DFT results

crystal, case, theory, remark, result
Fe-doped 2H-WS2 (P63/mmc) with 4.17% of W sites substituted (7.7×10²⁰ cm⁻³), "bulk layered crystal, ordered array of neutral dopants, lattice fixed at undoped r2SCAN+rVV10, site symmetry -6m2, no SOC", TASK on r2SCAN+rVV10 geometries, "not checked against measurements; another form is close in energy, and other methods may prefer it", "undoped-host energy of the conduction valley 0.25 of the way from K toward H, measured from the CBM 0.023 eV"
F-doped 2H-MoSe2 (P63/mmc) with 1% of Se sites substituted (3.2×10²⁰ cm⁻³), "bulk van der Waals crystal, ordered neutral dopants, lattice fixed at undoped-host r2SCAN+rVV10 values, m (Cs) site, without spin-orbit coupling", LAK on r2SCAN+rVV10 geometries, "not checked against measurements; another form is close in energy, and other methods may prefer it", "undoped-host energy of the conduction valley 0.25 of the way from K toward H, measured from the CBM 0.172 eV; change on doping of the conduction-band valley energy at 0.25 from K to H relative to EC -0.025 eV; depth of the valence valley at K below the valence band edge in the undoped host 0.313 eV; doping-induced change in the K valence valley depth beneath the valence band top 0.002 eV"